Calculated properties

| compound | symmetry | system | method | result |
|---|---|---|---|---|
| Ba7SrTi8O24 | I4mm, #107 | Cl_{i} defect | r2SCAN, against HSE06's band edges | defect donor level below the conduction band edge 1.69 eV; acceptor level position above Ev 1.62 eV; deepest defect transition level, from the nearer of the VBM and CBM 1.62 eV |
| RuSe2 | Pnnm, #58 | - | r2SCAN meta-GGA | shear elastic modulus 91 GPa; elastic modulus (E) 225 GPa |
| Rh16Pt7Ge | Cm, #8 | (021) slab | r2SCAN meta-GGA | surface energy σ 2.3 J m⁻² |
| Tb2AgSi3 | Fmmm, #69 | - | r2SCAN meta-GGA | formation enthalpy -0.7 eV atom⁻¹ |
| Cu64O | F-43m, #216 | nonmagnetic calculation | r2SCAN meta-GGA | formation enthalpy 0.0 eV atom⁻¹ |
| LaCuTeSe | P21/c | neutral Cu vacancy | r2SCAN+rVV10 | change in total cell magnetization due to one vacancy 0.00 μB |
| Ag8HgZn15B8O32 | I-4 | - | r2SCANh | calculated band gap 1.7 eV |
| Heusler MgNi2Sn | - | (110) slab, nonmagnetic calculation | r2SCAN meta-GGA | work function φ 4.2 eV |
| Li3NiSb4O12 | P1 | - | r2SCAN meta-GGA | V/N 11 Å³ per atom |
| Tm2Pd3In | P-3m1, #164 | - | r2SCAN meta-GGA | volumetric mass density 11.13 g/cm^3; E_hull (compound itself excluded from the hull) 28 meV per atom; DOS at EF 0.48 per eV per atom |
| wurtzite-stannite Cu2CdGeS4 | Pmn21 | (010) surface | band alignment (HSE06, as a correction to r2SCAN+rVV10) | lower of the HSE06 electron and hole injection barriers from InP 0.07 eV; HSE06 hole injection barrier from InP at the lowest-energy surface 0.23 eV; HSE06 conduction band offset relative to InP for the most stable surface 0.07 eV |
| AgSn2P | R-3m, #166 | (10-11) slab | r2SCAN meta-GGA | work function φ 4.1 eV |
| Sn2Te5 | C2/m, #12 | - | rev-vdW-DF2 | magnetic moment per atom 0.0 μ_B/atom |
| Nb2C | Fd-3m, #227 | (111) slab | r2SCAN meta-GGA | surface energy σ 2.7 J m⁻² |
| NdVGe3 | P6_3/mmc, #194 | - | DFT (PBEsol) | volumetric mass density 7.47 g/cm^3; E_hull (compound itself excluded from the hull) 14 meV per atom; DOS at EF 0.36 per eV per atom |
| CuHg2AlS4 | I-42m, #121 | - | HSE06 hybrid DFT | calculated minimum vertical gap between the valence and conduction bands 1.45 eV; calculated Eg^SOC 1.43 eV |